Formula & System & Method & Remark & Effective correlation energy U [eV] \\
\hline
peroxide defect formed by hole self-trapping (charge state +2) in amorphous In-Ga-Zn-O (In:Ga:Zn = 2:3:1) & located within a few Å of an O atom contributing to the VBM, whose bonds were originally 1.90 Å to Ga, 1.96 Å to Zn and 2.09 Å to In & HSE & a learned potential made the glass; not checked against measurements, and a related check on crystals missed; a single hole may be bound too weakly; one site in one model & -0.50 \\